We ran r²SCAN+rVV10 on the ligand transfer O* + TiF4 → O-TiF3* + F*, which hands F to a top Mo atom (originally bonded to 6 O) on clean α-MoO₃(010) (1.29 nm² supercell) (remark: not checked against measurements; the slab may be too thin) and found that its initial-state adsorption energy E_ads (negative values indicate binding) is -0.54 eV and its reaction energy with the separated reactants as the zero of energy is 0.30 eV.
When the reaction Al(acac)* → Al* + acac* on Mo(111) (acac: acetylacetonate) is calculated with RPBE//rev-vdW-DF2 (remark: this method puts whole depositions too far uphill), the surface reaction energy ΔE, each adsorbate in its own cell is -0.07 eV.
When the reaction MoCl5 → MoCl4* + Cl* at a full inhibitor layer of butylsilane (bound by SiH3(nBu) + H* → SiC4H11* + H2; 2.7 per nm²) on amorphous Al2O3 with 7.2 OH per nm² (1.11 nm² cell, gas at 10 Pa) is calculated with transition-state theory on HSE06-D3(BJ)//r²SCAN+rVV10 (remark: not checked against measurements; an unconfirmed saddle; one patch of a glass that a learned potential made; the slab has a lower form; with estimated vibrations), the log10 of the surface reaction rate constant relative to the adsorbed state, k in s⁻¹, T = 400 °C is 4.3.
We ran scalar-relativistic LDA on a pair of neutral As and Cd atoms in vacuum (lowest electronic state found, classical scattering, repulsive part of the potential, vs. center-of-mass energy) (remark: not checked against measurements) and found that its elastic momentum-transfer cross section Qm at 100 eV is 4.49 Å², its elastic momentum-transfer cross section Qm at 300 eV is 2.92 Å², its elastic momentum-transfer cross section Qm at 1000 eV is 1.62 Å² and its elastic momentum-transfer cross section Qm at 3000 eV is 0.849 Å².
When the reaction Ta(NMe2)5 → Ta(NMe2)4* + NMe2* (with further changes of bonds; Ta(NMe2)5 = pentakis(dimethylamido)tantalum) on Cu₂O(100) with a bridging OH density of 5.6 nm⁻², as a model of the native oxide on Cu (supercell area 1.43 nm², p_gas = 10 Pa) is calculated with transition-state theory on HSE06-D3(BJ)//r²SCAN+rVV10 (remark: r2SCAN+rVV10 missed its lab check on sticking probabilities; the saddle may be that of another motion; with estimated vibrations), the log10 of the surface reaction rate constant relative to the adsorbed state, k in s⁻¹, T = 250 °C is 4.7.
When the gas-phase reaction TeMe → Te + Me is calculated with ωB97M-V//PBE0-D3(BJ) (remark: spin-orbit coupling is treated only roughly), the bond dissociation enthalpy at 298 K is 228.0 kJ/mol, the ΔG (298 K, 1 bar) is 194 kJ/mol, the ΔG (500 K, 1 bar) is 170 kJ/mol and the ΔG (700 K, 1 bar) is 146 kJ/mol.
We ran RPBE//r²SCAN+rVV10 on the etch step (*Si)SiCl3 + Cl(g) → *Si• + SiCl4(g) (Cl• breaking the last Si-Si back bond; once the site has reacted with 2 Cl2) on Si₀.₅Ge₀.₅(100)-(2×1) slab with every dimer atom bonded to a single Cl (1.22 nm² supercell) (remark: not checked against measurements; includes the strain of a crowded layer; one random arrangement of the alloy; other bonds change too; without the halogen atom's spin-orbit coupling) and found that its net reaction energy including product desorption, relative to the separated reactants is -5.66 eV and its reaction energy with products still adsorbed, relative to the separated reactants is -5.48 eV.
We ran r2SCAN on a vacancy of Hf next to interstitial H in HfZrO4 [Pc] (polar orthorhombic phase, Hf and Zr in alternate (001) planes, charge -3) (remark: such values missed their lab check) and found that its O 1s initial-state CLS (binding-energy scale, perfect-crystal reference) of one atom at a distance of 2.9 Å from the defect centre is -1.01 eV, its O 1s initial-state CLS (binding-energy scale, perfect-crystal reference) of one atom at a distance of 3.1 Å from the defect centre is -0.40 eV, its O 1s initial-state CLS (binding-energy scale, perfect-crystal reference) of one atom at a distance of 3.3 Å from the defect centre is -0.40 eV, its O 1s initial-state CLS (binding-energy scale, perfect-crystal reference) of one atom at a distance of 3.4 Å from the defect centre is -0.32 eV and its O 1s initial-state CLS (binding-energy scale, perfect-crystal reference) of one atom at a distance of 3.7 Å from the defect centre is -0.40 eV.
We ran PBE0-D3(BJ)/SMD//B3LYP-D4 on the aqueous cleavage of the Si-Si bond of SiH-Si at a corner of a ten-atom cage cut from silicon and capped with H, as on a (111) face (a cluster model of silicon) by F⁻ (3 further explicit waters, etchant at 1 mol/L, associative path) (remark: this method missed its lab check) and found that its relative Gibbs energy of the pre-reactive complex (25 °C, separated reactants as zero) is 32.2 kJ/mol, its G_rel of the 1st TS (forming Si–F bond, 25 °C, zero at separated reactants) is 77.7 kJ/mol, its ΔG(INT1, adduct) at 25 °C relative to separated reactants is 62.7 kJ/mol, its free energy of intermediate 2, with the bond cleaved and a new group on the centre, relative to the isolated reactants at 25 °C is 95.8 kJ/mol, its ΔG(INT3) vs. separated reactants (bond broken, new group on the center, 25 °C) is 115.5 kJ/mol and its G(TS4) − G(separated reactants) for H transfer at 25 °C is 116.5 kJ/mol.
We ran r²SCAN+rVV10 on a lone Ir adatom at a step of Cu(100) whose edge runs along a close-packed row (remark: the adatom is metastable, as it's lower once it enters or rearranges the surface) and found that its nearest-neighbor Cu distance at the step foot is 2.42 Å, its Bader net atomic charge at the bottom of the step is -0.54 e and its absolute Hirshfeld spin magnetic moment at the base of the step is 0.00 μ_B.
We ran HSE06-D3(BJ)//r²SCAN+rVV10 on a neutral P atom on Si's site in H/Si(001)-(2×1) with ε∥ = +3.0% (2.51 nm² supercell) (remark: r2SCAN+rVV10 missed its lab check; its electronic state is in doubt) and found that its E_seg(9→1), top layer, negative = favourable is -0.02 eV, its second-layer (first subsurface layer) segregation energy, referenced to the ninth layer, negative if favourable is -0.10 eV, its segregation energy from the ninth to the third atomic layer (between the dimer rows), negative if favourable is 0.28 eV, its segregation energy from the ninth to the third atomic layer (under a dimer row), negative if favourable is -0.28 eV, its energy of the atom in the fourth layer between the dimer rows relative to the ninth layer is 0.15 eV and its segregation energy to the 4th atomic layer from the 9th, under a dimer row (negative = energetically favored) is -0.19 eV.
When CH₂CHCCH adsorbed on RhAl(110) exposing both Al and Rh atoms is calculated with optB88-vdW//rev-vdW-DF2 (remark: the same calculation in rev-vdW-DF2 missed its lab check), the surface binding energy of the adsorbate, Eb (negative if bound) is -2.16 eV and the E_f (vs. CH₄(g), H₂(g)) is 4.64 eV.